{"formula": "O_i near the SiO2/Al0.25Ga0.75N interface, both polar faces of Al0.25Ga0.75N", "case": "0.4 Å into the amorphous SiO2 from interface 2, the N face, (000-1), of Al0.25Ga0.75N against SiO2, bonded to 1 N + 1 Si at charge +1, bonded to 1 Al + 1 Ga + 1 Si at charge -2", "xc": "TASK", "remark": "one site in one model; a metastable level in HSE06; not converged with the cell's size; the same calculation in HSE06 missed its lab check", "defect transition level (-1/-2) above EV of Al0.25Ga0.75N [eV]": 1.61}